{"formula": "cubic Cl6TeTl2", "sg": "Fm-3m, cubic", "xc": "a fit to the RPA's screening (on r2SCAN's bands)", "inverse range of the screening [Å⁻¹]": 1.23}
{"formula": "Bi2SeS2", "sg": "P-3m1", "xc": "a fit to the RPA's screening (on r2SCAN's bands)", "inverse range of the screening [Å⁻¹]": 1.18}
{"formula": "triclinic Al2BH12Li3", "sg": "P1, triclinic", "xc": "a fit to the RPA's screening (on r2SCAN's bands)", "inverse range of the screening [Å⁻¹]": 1.12}
{"formula": "rhombohedral Al2B2BaO7", "sg": "R32, rhombohedral", "xc": "a fit to the RPA's screening (on r2SCAN's bands)", "inverse range of the screening [Å⁻¹]": 1.32}
{"formula": "rhombohedral AlPSZn", "sg": "R3, rhombohedral", "xc": "a fit to the RPA's screening (on r2SCAN's bands)", "inverse range of the screening [Å⁻¹]": 1.18}
{"formula": "K2SiF6", "sg": "P-3m1", "xc": "a fit to the RPA's screening (on r2SCAN's bands)", "inverse range of the screening [Å⁻¹]": 1.52}
{"formula": "chalcopyrite BeGeP2", "xc": "a fit to the RPA's screening (on r2SCAN's bands)", "inverse range of the screening [Å⁻¹]": 1.27}
{"formula": "tetragonal H5K3Zn", "sg": "I4/mcm, tetragonal", "xc": "a fit to the RPA's screening (on r2SCAN's bands)", "inverse range of the screening [Å⁻¹]": 1.20}
{"formula": "hexagonal KPZn", "sg": "P6_3/mmc, hexagonal", "xc": "a fit to the RPA's screening (on r2SCAN's bands)", "inverse range of the screening [Å⁻¹]": 1.18}
{"formula": "orthorhombic CuLi5Se3", "sg": "Imm2, orthorhombic", "xc": "a fit to the RPA's screening (on r2SCAN's bands)", "inverse range of the screening [Å⁻¹]": 1.18}
{"formula": "Li2BeH4", "sg": "P21/c", "xc": "a fit to the RPA's screening (on r2SCAN's bands)", "inverse range of the screening [Å⁻¹]": 1.18}
{"formula": "Ag2TiBr6", "sg": "R-3", "xc": "a fit to the RPA's screening (on r2SCAN's bands)", "inverse range of the screening [Å⁻¹]": 1.21}
{"formula": "tetragonal AgH2K", "sg": "I4/mcm, tetragonal", "xc": "a fit to the RPA's screening (on r2SCAN's bands)", "inverse range of the screening [Å⁻¹]": 1.18}
{"formula": "SbSeI", "sg": "Pnma", "xc": "a fit to the RPA's screening (on r2SCAN's bands)", "inverse range of the screening [Å⁻¹]": 1.18}
{"formula": "cubic CaCl2", "sg": "Fm-3m, cubic", "xc": "a fit to the RPA's screening (on r2SCAN's bands)", "inverse range of the screening [Å⁻¹]": 1.32}
{"formula": "rhombohedral Cd2P2Se6", "sg": "R-3, rhombohedral", "xc": "a fit to the RPA's screening (on r2SCAN's bands)", "inverse range of the screening [Å⁻¹]": 1.21}
{"formula": "trigonal C2K2Pd", "sg": "P-3m1, trigonal", "xc": "a fit to the RPA's screening (on r2SCAN's bands)", "inverse range of the screening [Å⁻¹]": 1.14}
{"formula": "trigonal Ba3Cd5HgP6", "sg": "P31m, trigonal", "xc": "a fit to the RPA's screening (on r2SCAN's bands)", "inverse range of the screening [Å⁻¹]": 1.23}
{"formula": "hexagonal AsBaNa", "sg": "P6_3/mmc, hexagonal", "xc": "a fit to the RPA's screening (on r2SCAN's bands)", "inverse range of the screening [Å⁻¹]": 1.12}
{"formula": "rhombohedral Cl6Cs3Tl", "sg": "R-3c, rhombohedral", "xc": "a fit to the RPA's screening (on r2SCAN's bands)", "inverse range of the screening [Å⁻¹]": 1.19}
{"formula": "trigonal I6RaSr2", "sg": "P-31m, trigonal", "xc": "a fit to the RPA's screening (on r2SCAN's bands)", "inverse range of the screening [Å⁻¹]": 1.12}
{"formula": "tetragonal Ba2P4Si", "sg": "I-42d, tetragonal", "xc": "a fit to the RPA's screening (on r2SCAN's bands)", "inverse range of the screening [Å⁻¹]": 1.22}
{"formula": "tetragonal ordered Mg0.5Zn0.5Po", "sg": "P-4m2, tetragonal", "xc": "a fit to the RPA's screening (on r2SCAN's bands)", "inverse range of the screening [Å⁻¹]": 1.08}
{"formula": "cubic Cl6PbRb2", "sg": "Fm-3m, cubic", "xc": "a fit to the RPA's screening (on r2SCAN's bands)", "inverse range of the screening [Å⁻¹]": 1.25}